Calculated properties

Q: What does DFT (r2SCAN) give for Ag solute at the Σ13(510)[001] symmetric tilt grain boundary of fcc Cu (GB solute coverage = 1.02 atoms nm⁻²) (remark: this method missed its lab check)?
A: The lowest segregation energy E_seg,min with respect to the most stable solute site in bulk Cu (negative if bound) is -0.89 eV.